Calculated properties

When cubic Ag<sub>3</sub>Ca (Pm-3m, #221) is calculated with PET-OMat-S (machine-learned potential), the Voigt–Reuss–Hill shear modulus is 8.50 GPa, the polycrystalline Young's modulus (Hill) is 24.21 GPa, the maximum phonon frequency at Γ (simulation cell) is 183.5 cm⁻¹, the mixing energy relative to Ca and Ag in the Fm-3m structure is -142.6 meV atom⁻¹, the polycrystalline Poisson's ratio ν (Hill average) is 0.425 and the polycrystalline longitudinal elastic wave velocity v<sub>l</sub> is 3.039 km/s.
We ran EAM (force field) on monoclinic Co<sub>4</sub>Fe (C2/m, #12) and found that its Voigt–Reuss–Hill shear modulus is 52.44 GPa and its polycrystalline Young's modulus (Hill) is 142.3 GPa.
When orthorhombic Nb<sub>2</sub>Si<sub>6</sub>V (C222, #21) is calculated with PET-OMat-S (machine-learned potential), the Voigt–Reuss–Hill shear modulus is 122.7 GPa and the polycrystalline Young's modulus (Hill) is 297.0 GPa.
When rhombohedral Cd<sub>3</sub>Na<sub>2</sub>S<sub>3</sub>Se (R3m, #160) is calculated with PET-OMAD-S (machine-learned potential), the Voigt–Reuss–Hill shear modulus is 13.99 GPa, the polycrystalline Young's modulus (Hill) is 37.50 GPa, the maximum phonon frequency at Γ (simulation cell) is 327.4 cm⁻¹ and the ΔH<sub>mix</sub> relative to Na<sub>2</sub>Cd<sub>3</sub>S<sub>4</sub> (P-43m) and Na<sub>2</sub>Cd<sub>3</sub>Se<sub>4</sub> (P-43m) is 0.238 meV atom⁻¹.